the gas-phase ion-pair formation e⁻ + Se(NMe2)(OH) → Se(OH)⁻ + NMe2⁺ + e⁻; PBE0-D3(BJ)//ωB97X-D3(BJ) (remark: not checked against measurements; a ground state's spin is unsure; the ion is taken intact, though it has a lower isomer); thermochemical threshold energy at 0 K 9.19 eV